DFT results

(10-10) Sr2Mg6Sn3 surface (P-62m), slab thickness = 22.4 Å / r²SCAN / surface energy 0.6 J/m²
V2MnBr6 (C2/m), neutral Mn on the vanadium site (Mn_V), 27-site supercell / HSEsol (remark: not the ground state) / computed widest gap near the Fermi level 3.272 eV / computed gap between filled and empty levels 3.272 eV / net spin moment of the cell 35 μB / largest spin moment on one atom 4.659 μB
ε-dititanium nitride (P4_2/mnm) / r²SCAN+D3(BJ)-ATM / density of states within about 0.4 eV of the Fermi level 0.463 states/eV per atom
chalcopyrite cadmium silicon arsenide, Ag incorporated on the Si sublattice (Ag_Si), sublattice concentration 1/8 / r²SCAN+rVV10 / substitution energy 2.5 eV
KVS2O8 (R-3), neutral native vanadium interstitial, supercell size: 36 atoms, reference: pure elements / SOGGA (remark: doubtful: it includes the strain energy of another functional's geometry) / defect formation energy 2.5 eV
(110) Sc2PdAu surface (P4/mmm), slab thickness = 9.4 Å / MACE-MPA-0 (machine-learned potential) / surface energy 1.0 J/m²
manganese ditelluride (Cmcm), neutral Te on the Mn site (Te_Mn), 24-site supercell / rVV10 / mean outward shift of the defect site's first shell of neighbours 0.273 Å / largest shift of a host atom 0.276 Å
MgTaRu2 (Fm-3m), Hf incorporated on the Ta sublattice (Hf_Ta), 25% Hf doping / DFT-LDA (remark: doubtful: differences from other cells or methods may come from unequal k-meshes, smearings or other settings) / density of states within about 0.4 eV of the Fermi level 0.760 states/eV per atom